[hybrid DFT (HSE06)] wurtzite aluminum nitride (P63mc), substitutional lithium impurity at the aluminum site adjacent to a substitutional scandium impurity at the aluminum site, charge 0, spin 1, about Cs symmetry, nucleus: N with 3 Al at 1.88 to 1.91 Å and 1 Li at 2.16 Å, with the most spin, mean of 2 alike: principal ¹⁴N hyperfine value (smallest in size) = -6.71 MHz, principal ¹⁴N hyperfine value (middle in size) = -7.03 MHz, principal ¹⁴N hyperfine value (largest in size) = 44.3 MHz, core-polarization part of the isotropic ¹⁴N hyperfine coupling = -16.9 MHz
[hybrid DFT (HSE06)] wurtzite gallium nitride, substitutional silver impurity at the gallium site, charge 0, spin 1, about Cs symmetry, nucleus: N with 3 Ga at 1.89 to 1.92 Å and 1 Ag at 2.13 Å, 3.49 Å from the atom with the most spin, mean of 2 alike: principal ¹⁴N hyperfine value (smallest in size) = 0.15 MHz, principal ¹⁴N hyperfine value (middle in size) = 1.87 MHz, principal ¹⁴N hyperfine value (largest in size) = 12.8 MHz, core-polarization part of the isotropic ¹⁴N hyperfine coupling = -4.72 MHz